{"compound": "Σ31 (651)[-111] symmetric tilt grain boundary in bcc W", "method": "r2SCAN meta-GGA", "r_void,max (void center to nearest nucleus) [Å]": 2.09}
{"compound": "Σ57(227)[1-10] STGB in bcc Mo", "method": "r2SCAN meta-GGA", "r_void,max (void center to nearest nucleus) [Å]": 2.24}
{"compound": "the (-101) twin boundary in monoclinic ZrO2", "method": "r2SCAN meta-GGA", "r_void,max (void center to nearest nucleus) [Å]": 2.24}
{"compound": "MnP-type RhSi 103° (2 -1 2)/(1 3 -4) asymmetric GB", "method": "r2SCAN meta-GGA", "circumradius of the largest empty Delaunay sphere through the nuclei [Å]": 2.22}
{"compound": "Σ51(551)[1-10] symmetric tilt GB in fcc Cu", "method": "r2SCAN meta-GGA", "r_void,max (void center to nearest nucleus) [Å]": 2.00}
{"compound": "[11-2] symmetric tilt GB Σ21(4-21) of FCC silver", "method": "r2SCAN meta-GGA", "r_void,max (void center to nearest nucleus) [Å]": 2.29}
{"compound": "Σ61 (954)[-111] symmetric tilt grain boundary in fcc Ir", "method": "r2SCAN meta-GGA", "r_void,max (void center to nearest nucleus) [Å]": 2.25}
{"compound": "Al-rich antiphase boundary formed on (1 0 0) between domains of CsCl-type RhAl displaced by 1/2[1 -1 1]", "method": "r2SCAN meta-GGA", "circumradius of the largest empty Delaunay sphere through the nuclei [Å]": 1.72}
{"compound": "Σ53 (720)[001] symmetric tilt grain boundary in fcc Al", "method": "r2SCAN meta-GGA", "r_void,max (void center to nearest nucleus) [Å]": 2.33}
{"compound": "the Σ17 (530)[001] symmetric tilt grain boundary in fcc Rh", "method": "r2SCAN meta-GGA", "r_void,max (void center to nearest nucleus) [Å]": 2.14}
{"compound": "the Σ9 (111)/(-1-15)[1-10] asymmetric tilt grain boundary in fluorite CoSi2", "method": "r2SCAN meta-GGA", "remark": "may include another fault beside the boundary; a lower structure may exist", "r_void,max (void center to nearest nucleus) [Å]": 2.36}
{"compound": "Σ65 (740)[001] symmetric tilt grain boundary in diamond-cubic Si", "method": "r2SCAN meta-GGA", "r_void,max (void center to nearest nucleus) [Å]": 2.52}
{"compound": "(212) twin boundary in rutile TiO2", "method": "r2SCAN meta-GGA", "remark": "may depend on the cell's size", "r_void,max (void center to nearest nucleus) [Å]": 2.12}
{"compound": "Σ5 (310)[001] symmetric tilt grain boundary in L12 Al3Sc", "method": "r2SCAN meta-GGA", "r_void,max (void center to nearest nucleus) [Å]": 2.33}
{"compound": "(22-41)[1-100] symmetric tilt grain boundary in hcp Hf", "method": "r2SCAN meta-GGA", "remark": "may depend on the cell's size", "r_void,max (void center to nearest nucleus) [Å]": 2.33}
{"compound": "asymmetric 51.7° grain boundary (6 -8 5)/(2 0 -1) (Σ25) in fluorite NiSi2", "method": "r2SCAN meta-GGA", "circumradius of the largest empty Delaunay sphere through the nuclei [Å]": 2.40}